* Zn3SSe2 (Immm): LDA (VWN) N(E) within ~0.2 eV of EF 0.306 states/eV per atom
* ordered Sn0.25Si0.75 (P3m1), +0.75% biaxial strain in the (0001) plane: DFT (r2SCAN) a 4.056 Å, cell parameter along the c axis 6.672 Å, ρ 3.546 g/cm³, nearest-neighbor distance averaged over all atoms 2.429 Å, shortest Sn nearest-neighbour distance 2.538 Å, distance from tin to the furthest atom in its first coordination sphere 2.609 Å
* hexagonal cadmium(II) selenide: DFT (PBEsol) (remark: without LO-TO splitting) maximum zone-center phonon frequency (no LO-TO splitting) 185 1/cm
* Cs3K2AuSb2 (R-3m): PBE0 computed Eg (direct) 2.650 eV
* TaNb2W2Ru (Cmmm): DFT (PBEsol) volume per atom 16.1 Å3/atom
* ordered ZrS0.5Se1.25Te0.25 (P3m1): HSE06+D3(BJ) N(E) within ~0.4 eV of EF 0.144 states/eV per atom
* Rb2NaInI4 (P2/m): MVS CBM effective mass 0.58 m₀
* MgCd3S2Se2 (R3m), +2% biaxial strain in the (0001) plane: PET-OMat-S (machine-learned potential) (remark: without LO-TO splitting) maximum zone-center phonon frequency (no LO-TO splitting) 267 1/cm
* Cd4HgSe5 (R3m): DFT (PBEsol) lowest optical-branch frequency at the BZ center (negative for an imaginary mode) 19.86 1/cm
* ordered K0.5Na0.5MgSn2O5F (C2/m): hybrid DFT (HSE06) CBM effective mass 0.44 m₀
* ScPt2Ga (P4/mmm): optB88-vdW N(E) within ~0.2 eV of EF 0.408 states/eV per atom, mean magnitude of the group velocity on the Fermi surface 6.036 10⁵ m/s
* RbSc2Cl7 (Cmmm), +3% biaxial strain in the (001) plane: evGW@r2SCAN computed Eg 6.65 eV